DFT results

At the DFT (PBEsol) level, Al4Sb3N in Cm (remark: doubtful: the cell and its end members may not have kept one structure) shows an E_mix (ref. AlN and AlSb, both P63mc) of 360.7 meV/atom. According to DFT (PBEsol), Al4SbN3 in Cm (remark: doubtful: the cell and its end members may not have kept one structure) has an E_mix (ref. AlN and AlSb, both P63mc) of 450.1 meV/atom.